Computed values

According to DFT-r2SCAN, Al2PtRu in Fm-3m, no. 225 has a reflectance (λ = 450 nm) of 42 %, a reflectance (λ = 550 nm) of 43 %, a reflectance (λ = 633 nm) of 48 % and a reflectance (λ = 650 nm) of 48 %. According to DFT-r2SCAN, Sr2Ag2RuO6 in C2/m has a Vzz(Ru) of 13.8 ×10²¹ V/m², an asymmetry parameter η of the Ru EFG tensor of 0.69, a Ru quadrupolar coupling constant CQ (absolute value) of 153 MHz and a highest NQR transition frequency for Ru of 42.6 MHz. At the r2SCAN+rVV10 level, Ca2LaZn2Si2 in R-3m shows a CIELAB lightness L* of 73, an a* of 1, a CIELAB b* of 3 and a C*ab of 3. At the DFT-r2SCAN level, Ca4Al6WO16 in I-4 shows an E_coh (SOC) of 6.26 eV per atom. At the r2SCAN+rVV10 level, Bi8AuPt3 in R-3, no. 148 shows an electron occupation of the 5d subshell per platinum atom of 9.0, a centre of gravity of the occupied Pt 5d states with respect to the Fermi energy of -3.61 eV, an electron occupation of the 5d subshell per gold atom of 9.6, a centre of gravity of the occupied Au 5d states with respect to the Fermi energy of -5.16 eV, an electron occupation of the 6s subshell per bismuth atom of 1.8 and a centre of gravity of the occupied Bi 6s states with respect to the Fermi energy of -11.09 eV. At the DFT-r2SCAN level, RuMnZr2 in P4/mmm, no. 123 shows a small-sphere absorption in water over the 400–700 nm range of 14 μm²/μm³ and a small-sphere absorption in water over the 700–1350 nm range of 3.9 μm²/μm³. According to DFT-r2SCAN, Sn3PtK in I4mm, no. 107 has an electron occupation of the 3p subshell per potassium atom of 6.0, a centre of gravity of the occupied K 3p states with respect to the Fermi energy of -14.61 eV, an electron occupation of the 5d subshell per platinum atom of 9.1, a centre of gravity of the occupied Pt 5d states with respect to the Fermi energy of -3.36 eV, an electron occupation of the 5s subshell per tin atom of 1.6 and a centre of gravity of the occupied Sn 5s states with respect to the Fermi energy of -7.03 eV. At the DFT-r2SCAN level, PtPd4Co in C2/m, no. 12 shows a stiffness matrix element C46 of -25.5 GPa. According to DFT-r2SCAN, Y3AgSiS7 in P63 has a minimum Si–S interatomic distance of 2.10 Å, a minimum Ag–S interatomic distance of 2.42 Å and a minimum Y–S interatomic distance of 2.78 Å. At the DFT-r2SCAN level, Nb6W5Al in Immm shows an electron occupation of the 4d subshell per niobium atom of 4.3, a centre of gravity of the occupied Nb 4d states with respect to the Fermi energy of -2.21 eV, an electron occupation of the 5d subshell per tungsten atom of 4.9, a centre of gravity of the occupied W 5d states with respect to the Fermi energy of -2.05 eV, an electron occupation of the 3p subshell per aluminum atom of 2.3 and a centre of gravity of the occupied Al 3p states with respect to the Fermi energy of -2.83 eV. At the DFT-r2SCAN level, Pd8SbTe2 in C2/m, no. 12 shows a small-sphere absorption in water over the 400–700 nm range of 19 μm²/μm³ and a small-sphere absorption in water over the 700–1350 nm range of 4.6 μm²/μm³. At the DFT-r2SCAN level, Pt2RhYGe2 in P-3m1, no. 164 shows an atomic volume of 17.3 Å3/atom. At the DFT-r2SCAN level, Al2Ga7Mg2 in P-1, no. 2 shows a reflectance (λ = 450 nm) of 79 %, a reflectance (λ = 550 nm) of 78 %, a reflectance (λ = 633 nm) of 77 % and a reflectance (λ = 650 nm) of 77 %. According to r2SCAN+rVV10, MnY3Te in P21/m, no. 11 has a density of states at the Fermi level of 0.73 per eV per atom. According to DFT-r2SCAN, Au4Sr5Ge in P4/mmm, no. 123 has a mean Bader atomic volume of strontium of 19.6 Å^3, a mean Bader atomic volume of gold of 35.8 Å^3 and a mean Bader atomic volume of germanium of 36.9 Å^3. At the r2SCAN+rVV10 level, SnGaON in Pca21, no. 29 shows an electron occupation of the 5p subshell per tin atom of 1.3, a barycentre of the filled part of the Sn 5p band referenced to the valence band edge Ev of -2.97 eV, an electron occupation of the 2p subshell per oxygen atom of 5.0, a barycentre of the filled part of the O 2p band referenced to the valence band edge Ev of -4.12 eV, an electron occupation of the 2p subshell per nitrogen atom of 4.3 and a barycentre of the filled part of the N 2p band referenced to the valence band edge Ev of -3.62 eV. At the DFT-r2SCAN level, Pu2H3Cl in P-3m1, no. 164 shows a magnetic moment of 0.00 μB per atom. According to DFT-r2SCAN, KIn3Cr2O14H6 in R-3m, no. 166 has an electron occupation of the 3d subshell per chromium atom of 3.9, a barycentre of the filled part of the Cr 3d band referenced to the valence band edge Ev of -3.61 eV, an electron occupation of the 2p subshell per oxygen atom of 4.8, a barycentre of the filled part of the O 2p band referenced to the valence band edge Ev of -2.22 eV, an electron occupation of the 1s subshell per hydrogen atom of 0.3 and a barycentre of the filled part of the H 1s band referenced to the valence band edge Ev of -5.23 eV. At the r2SCAN+U+rVV10 level, KCr2F12 in P-1 shows a mean Bader effective charge QB of K of 0.93 e, a mean Bader effective charge QB of Cr of 2.54 e and a mean Bader effective charge QB of F of -0.50 e. According to DFT-r2SCAN, Sn2AuPd3 in P-3m1, no. 164 has an electron occupation of the 4d subshell per palladium atom of 9.4, a centre of gravity of the occupied Pd 4d states with respect to the Fermi energy of -3.24 eV, an electron occupation of the 5d subshell per gold atom of 9.7, a centre of gravity of the occupied Au 5d states with respect to the Fermi energy of -4.62 eV, an electron occupation of the 5s subshell per tin atom of 1.4 and a centre of gravity of the occupied Sn 5s states with respect to the Fermi energy of -8.00 eV. At the DFT-r2SCAN level, RhLi2Rb3F9 in P-3m1, no. 164 shows a rhodium site moment of 0.58 μB. According to DFT-r2SCAN, Mo2VTa3 in P4/mmm, no. 123 has a magnetic moment of 0.00 μB per atom. At the DFT-r2SCAN level, Ca4SrBa3 in Pmn21, no. 31 shows a Ca–Ca nearest-neighbor distance of 4.04 Å, a minimum Ba–Ca interatomic distance of 4.10 Å and a minimum Sr–Ca interatomic distance of 4.10 Å. According to DFT-r2SCAN, NpAcPO2 in Cmcm, no. 63 has a size of the spin moment per neptunium atom with spin-orbit interaction included of 2.25 μB and a net spin moment with SOC of 2.85 μB per formula unit.